Computed values

Task: estimate the PBEsol result for MoCo3 (space group I4/mmm, #139).
Answer: density of states within about 0.4 eV of the Fermi level 1.138 states/eV per atom, spin polarisation near the Fermi level -15.40 % and largest spin moment on one atom 0.961 μB